Simulation summary

Crystal; Space group; System; Theory; Average volume per atom [A^3/atom]
Ni₂NCl; P4̄m2, no. 115; -; GGA-PBEsol; 12.4
GaB₅As₆; Pmm2, no. 25; -2% uniaxial strain along [001]; MACE-MPA-0 (machine-learned potential); 15.0